First-principles data

formula	symmetry	method	DOS within ~0.4 eV of EF [states/eV per atom]
monoclinic TiTaSi4 (titanium tantalum silicide)	P21/m, No. 11	DFT (r2SCAN)	0.382